First-principles data

## orthorhombic SrIn3Sn2 (#65)
r²SCAN, for the best-conducting or the mean polarisation results
lowest plasmon energy for the most conductive or the average polarisation: 11.71 eV

## rhombohedral LiSc2H3O2 (#160)
DFT (r2SCAN) results
mass density: 2.96 g/cm³
energy relative to the most stable decomposition products: 109 meV/atom